DFT results

Calculations on Ag1 Bi1 Br1 Cs2 I5 [I4mm] with DFT-PBEsol yield a volume of 41.2 Å³/atom.
With DFT-PBEsol, we obtain for Cu1 Ni4 [I4/mmm] a polycrystalline longitudinal sound velocity of 6.053 km/s, a polycrystalline transverse sound velocity of 3.188 km/s and a θ_D^el of 484.0 K.
Calculations on a sheet of Br1 Cd1 F2 Tl1 [P4mm] (layer number N = 1) with r²SCAN+rVV10 yield a formation energy of -1.65 eV atom⁻¹.
Calculations on the Al1 Na1 Se2(010) surface [C2/c] (t_film = 8.8 Å) with HSEsol yield a theoretical lowest direct band-gap energy E_dir of 3.729 eV.
Calculations on LaNi4Zn8 [C2/m] with DFT-HSE06 yield an average DOS within approximately ±0.4 eV of the Fermi level of 0.433 states/eV per atom.
With optB88-vdW, we obtain for a neutral Al vacancy (site 5 of 5) in Pt2Cu4Al9 [R3] (30-atom cell) an average DOS within approximately ±0.4 eV of the Fermi level of 0.201 states/eV per atom.
With DFT-PBEsol, we obtain for C14 Laves phase ZrRe2 a formation energy of -0.35 eV atom⁻¹.
Calculations on the (110) surface of La3Ag2Zn [P4/mmm] (5.3 Å film) with vdW-DF2 (remark: doubtful: it includes the strain energy of another functional's geometry) yield a surface energy of 0.73 J/m².